DFT results

Compound & Case & Method & Remark & Lowest-energy charge state with the Fermi level at the Si0.75Ge0.25 valence band edge [e] & Stable charge state at the CBM of Si0.75Ge0.25 [e] \\
\hline
a Si vacancy near the interface of SiO2 on Si0.75Ge0.25(110) strained to Si & 4.7 Å into the Si0.75Ge0.25 from interface 1, at a site bonded to 1 Ge + 3 Si & HSE06 & one site in one model; shallow levels aren't counted & 0.00 & -2 \\